First-principles data

gaseous RuH(PF3)4⁻, singlet, anion of: hydridotetrakis(trifluorophosphine)ruthenium
functional: ωB97X-D3(BJ)
interatomic distance d(Ru-H): 1.645 angstrom
distance from the Ru centre to the nearest ligand P atom: 2.158 angstrom
center-to-ligand d$_{max}$(Ru–P): 2.175 angstrom
H-Ru-P bond angle (min.): 82 °
largest angle subtended at Ru by H and P: 180 °
smallest angle subtended at ruthenium by two bonded phosphorus atoms: 98 °

gaseous RuH(PF3)2⁻, singlet, anion of: hydridobis(trifluorophosphine)ruthenium
functional: ωB97X-D3(BJ)
interatomic distance d(Ru-H): 1.566 angstrom
r(Ru-P) (center to ligand): 2.092 angstrom
θ(H–Ru–P): 84 °
P-Ru-P bond angle: 117 °

gaseous RuHCl3⁻, doublet, anion of: trichlorohydridoruthenium
functional: ωB97X-D3(BJ)
remark: a ground state's spin is unsure
interatomic distance d(Ru-H): 1.531 angstrom
distance from the Ru centre to the nearest ligand Cl atom: 2.237 angstrom
center-to-ligand d$_{max}$(Ru–Cl): 2.296 angstrom
smallest angle subtended at ruthenium by two bonded chlorine atoms: 103 °
widest angle at ruthenium between two Ru–Cl bonds: 148 °
Cl-Ru-H bond angle (min.): 96 °

gaseous RuH(PF3)4⁺, singlet, cation of: hydridotetrakis(trifluorophosphine)ruthenium
functional: ωB97X-D3(BJ)
interatomic distance d(Ru-H): 1.542 angstrom
distance from the Ru centre to the nearest ligand P atom: 2.262 angstrom
center-to-ligand d$_{max}$(Ru–P): 2.275 angstrom
H-Ru-P bond angle (min.): 83 °
largest angle subtended at Ru by H and P: 87 °
smallest angle subtended at ruthenium by two bonded phosphorus atoms: 89 °

gaseous RuHCl⁻, quartet, anion of: chlorohydridoruthenium
functional: ωB97X-D3(BJ)
interatomic distance d(Ru-H): 1.729 angstrom
interatomic distance d(Ru-Cl): 2.358 angstrom
θ(Cl–Ru–H): 180 °

homogeneous gas reaction in which RuCl2(CO)3 and AlH3 swap ligands to yield RuHCl(CO)3 and AlH2Cl
functional: ωB97X-D3(BJ)
Ru-H distance (new bond, first product): 1.54 angstrom
Ru–H Mayer bond order in the first product (new bond): 0.92
Hirshfeld charge of Ru in the first product: 0.27 e
new Al–Cl bond length in the second product: 2.10 angstrom
Al-Cl Mayer BO (bond formed, product 2): 1.18
Hirshfeld atomic charge of Al in the second reaction product: 0.52 e

gaseous RuH⁻, triplet, anion of: ruthenium monohydride
functional: ωB97X-D3(BJ)
interatomic distance d(Ru-H): 1.618 angstrom